Calculated properties

Calculations on tetragonal PdPt3 in I4/mmm, tetragonal with EAM (force field) yield a V/N of 14.9 Å^3/atom.

With SevenNet-0 (machine-learned potential), we obtain for tetragonal Sn4NiIr in P4/mmm, tetragonal an elastic stiffness c44 of 13.06 GPa, a ν_VRH of 0.414, an isotropic aggregate V_P of 3.508 km s⁻¹, a transverse sound velocity v_t of the polycrystalline aggregate of 1.342 km s⁻¹ and a Debye temperature derived from elastic moduli of 162.7 K.

Calculations on rhombohedral GaIn4As4Sb in R3m, rhombohedral with r²SCAN+D4 yield a V/N of 28.3 Å^3/atom.

With MACE-MPA-0 (machine-learned potential), we obtain for hexagonal Cu2Au3La in P6/mmm, hexagonal an elastic stiffness c44 of 32.68 GPa, a ν_VRH of 0.349, an isotropic aggregate V_P of 3.370 km s⁻¹, a transverse sound velocity v_t of the polycrystalline aggregate of 1.622 km s⁻¹ and a Debye temperature derived from elastic moduli of 201.8 K.